Calculated properties

Crystal & Symmetry & System & Functional & Remark & Result \\
\hline
MnAl & P4/mmm & (110) surface, 3.9 Å film & DFT (LDA) & - & max. atomic spin moment m$_s$ 3.132 μB \\
GaBNSb(11$\bar{2}$0) & P3m1 & film thickness 3.4 Å & vdW-DF-cx & - & CBM depth below vacuum 3.1 eV \\
MoTaS$_4$ & C2/m & sheet, thickness of 2 layers & rev-vdW-DF2 & - & electron work function 6.2 eV \\
CoIrGeSi & P2$_1$ & - & optB86b-vdW & doubtful: it includes the strain energy of another functional's geometry & formation energy from the elements -0.3 eV per atom \\
B2 AlCo(110) & Pm$\bar{3}$m & film thickness 10.1 Å & DFT-PBEsol & - & electronic density of states near the Fermi level (within about 0.2 eV) 0.595 states/eV per atom \\
Ge3Sb6Se2STe9 & - & sheet & DFT-HSE06 & doubtful: it includes the strain energy of another functional's geometry & ΔE$_{mix}$ vs. isostructural 2D GeSb$_2$SeTe$_3$ and 2D GeSb$_2$STe$_3$ 2.002 meV atom⁻¹ \\
Co$_7$Rh$_3$ & P3m1 & Fe replacing Co (site 2 of 7), 14.3% Fe-doped & DFT-PBEsol & - & electronic density of states near the Fermi level (within about 0.4 eV) 1.287 states/eV per atom; electron spin polarization in an energy window around E$_F$ -21.24 %; net spin magnetisation per cell 13.13 μB; max. atomic spin moment m$_s$ 2.467 μB \\
Ge$_3$N$_4$ & I$\bar{4}$3d & neutral N vacancy defect, 28-site supercell, μ_N at the N-rich limit & PET-OMat-S (machine-learned potential) & - & defect formation enthalpy ΔH$_f$ 2.2 eV \\
Al$_2$Sc$_3$InN$_6$ & P3m1 & - & DFT-PBE & - & cell length a 3.426 Å; c-axis lattice parameter 15.91 Å \\
AuAg(101) & P4/mmm & film thickness 7.0 Å & DFT-r2SCAN & doubtful: it includes the strain energy of another functional's geometry & surface formation energy 0.9 J/m^2 \\
GaInSe$_2$ & - & Si replacing Ga in a sheet, 1 in every 9 substituted & DFT-PBEsol & - & substitution energy 1.6 eV \\
Sc$_2$Lu$_5$LaO$_{12}$ & Cm & - & MACE-MPA-0+D3(BJ) (machine-learned potential) & - & atomic volume 13 Å³/atom \\
NaKGeAs$_2$ & C2 & - & DFT-PBE & - & cell length a 9.502 Å; lattice constant b 12.93 Å; c-axis lattice parameter 6.651 Å; mass density 3.229 g/cm³; average nearest-neighbor distance 2.794 Å; average bond length from Ge to its 4 closest atoms 2.488 Å \\
InAs & - & (110) film, ~9 Å thick, outermost As replaced by Sb & HSEsol & - & ionization energy 4.9 eV \\
VHfS$_4$ & P2/m & sheet, thickness of 2 layers & LDA (VWN) & - & total magnetic moment per atom 0.2 Bohr magnetons per atom \\
MnFeCo2B2 & Fmm2 & - & DFT-PBE & - & electronic density of states near the Fermi level (within about 0.4 eV) 0.800 states/eV per atom; electron spin polarization in an energy window around E$_F$ -12.91 %; max. atomic spin moment m$_s$ 1.632 μB \\
Sn$_2$GeSi(11$\bar{2}$0) & R3m & 4.3 Å film with H-terminated surfaces & DFT-PBEsol & - & ionization energy 4.9 eV \\
ZrCo$_2$Si$_2$(100) & I4/mmm & film thickness 5.6 Å & DFT-PBEsol & - & electronic density of states near the Fermi level (within about 0.2 eV) 1.066 states/eV per atom \\
ZrHfN$_2$ & P$\bar{6}$m2 & - & PET-OMat-S (machine-learned potential) & - & c$_{44}$ 113.3 GPa; Hill-averaged Poisson ratio 0.253; longitudinal wave speed c$_L$ in a polycrystal 6.404 km/s; polycrystalline transverse sound velocity 3.684 km/s; θ$_D$ from the mean sound velocity 533.0 K \\
W2CoNi & Pmmm & - & DFT-PBE & - & electronic density of states near the Fermi level (within about 0.4 eV) 0.775 states/eV per atom \\
α-SnO & - & sheet, 1L nanosheet & PBE+D3(BJ) & - & average nearest-neighbor distance 2.246 Å; height difference Δz between the highest and lowest atoms 2.371 Å; cell length a 3.816 Å \\
PtRh & R$\bar{3}$m & neutral Pt vacancy defect, 32-site supercell, μ_Rh at the Rh-rich limit & SevenNet-l3i5 (machine-learned potential) & - & defect formation enthalpy ΔH$_f$ 0.7 eV \\
PdNiAu2 & P4/mmm & (110) surface, 6.2 Å film & RPBE & - & electronic density of states near the Fermi level (within about 0.2 eV) 1.294 states/eV per atom; electron spin polarization in an energy window around E$_F$ -73.80 %; max. atomic spin moment m$_s$ 0.704 μB \\
YGa2 & P6/mmm & Li substituting for Ga, 1 in 16 & vdW-DF-cx & - & electronic density of states near the Fermi level (within about 0.4 eV) 0.427 states/eV per atom \\